| crystal | symmetry | case | method | remark | result |
|---|---|---|---|---|---|
| HBr adsorbate on hydroxylated α-phase Al2O3(1-102) with surface densities of 4.1 nm⁻² terminal OH and 4.1 nm⁻² bridging OH | - | coverage 0.82 per nm², reacted: split into Br (on Al) and H (on O), 1 Br-H bond opened | HSE06-D3//r²SCAN+rVV10 | not checked against measurements; other products may be lower | reactive adsorption energy from the gas (negative if exothermic) -2.23 eV |
| clean (001)-oriented monoclinic HfO2 surface | - | F atom (bonded to B, and to Hf of the surface; F-B 1.45 Å, F-surface Hf 2.29 Å) of intact adsorbed BF3, coverage 0.95 per nm² | PBEsol ΔSCF on r²SCAN+rVV10 geometries | not checked against measurements; the surface is metastable, as it has a lower form; partly dissociated, with a bond stretched by over 18%; at best metastable, as a reacted form is lower; a bond of the surface opens | core-level F 1s binding-energy shift (relative to F bonded to B in gaseous BF3) -2.64 eV |
| Ge(110) surface with each topmost Ge atom bonded to one H atom | - | etch step (*Ge)(*GeH)2Ge(OH) + H2O(g) + NH3(g) → (*Ge)(*GeH)Ge(OH)2 + *GeH2 + NH3(g) (H2O breaking the Ge-Ge chain bond, with NH3 as the proton's relay), 1.36 nm² cell | r²SCAN+rVV10 | - | lower bound on the transition state's imaginary frequency 805 cm-1 |
| anatase TiO2 | I41/amd | Mg on Ti's site next to interstitial H, charge -1, C1 but nearly Cs symmetry | r²SCAN | - | bond length H-O (at the defect) 0.973 Å; distance H···O (to the nearest acceptor that the defect's H faces) 2.119 Å; net spin moment 0 μB |
| non-crystalline In-Ga oxide of metal composition In:Ga = 3:1 | - | In atom (bonded to 5 O; to 6 O without the defect; 2.23 Å from the defect) at an O vacancy (charge 0; the missing O was bonded to 4 In; nearest metals In at 1.7 Å, In at 2.2 Å, In at 2.4 Å, In at 2.8 Å and In at 3.3 Å) | r²SCAN | not checked against measurements; a learned potential made the glass; it may ionize in a larger cell; with the core hole its sign may differ | initial-state In 1s binding-energy shift (relative to its element's mean in the defect-free film) -0.22 eV; initial-state In 1s binding-energy shift (relative to the same atom without the defect) 0.36 eV |
| one F atom on unsupported defective graphene (single C vacancy) | - | - | rev-vdW-DF2 on r²SCAN+rVV10 geometries | barely checked against measurements | energy relative to an adatom on the pristine sheet (at its deepest site) -3.02 eV |
| θ-NTa | - | migration of the Sn(Ta)–V(Ta) pair, path: the lowest for long-range travel | r²SCAN | a rival form or path lies close; not checked against measurements | lowest principal value of the saddle's elastic dipole less the ground state's orientation average (positive if it expands the crystal) -2.6 eV; middle principal value of the saddle's elastic dipole less the ground state's orientation average (positive if it expands the crystal) 3.9 eV; highest principal value of the saddle's elastic dipole less the ground state's orientation average (positive if it expands the crystal) 15.9 eV |
| amorphous mixed oxide of indium, gallium and zinc in the atomic proportions 1:1:2 | - | O atom (bonded to 1 In, 1 Ga and 1 Zn at 1.82 to 2.10 Å), defect-free, quenched sample 7 | r²SCAN | such values missed their lab check; a learned potential made the glass | quadrupole coupling C_Q of ¹⁷O 4.42 MHz; field-gradient asymmetry η 0.20 |